Zr$_3$Se$_4$ [P6$_3$/m] was studied in r²SCAN+rVV10, where its DOS at the Fermi level equals 0.22 per eV per atom.
Within DFT-r2SCAN, YNiGa [Pnma] is found to have a DOS at the Fermi level of 0.60 per eV per atom.
LaCo3Si2 [P6/mmm] was studied in DFT-r2SCAN, where its DOS at the Fermi level equals 0.34 per eV per atom.
Zr$_2$NiRh [Amm2] was studied in DFT-r2SCAN, where its DOS at the Fermi level equals 0.76 per eV per atom.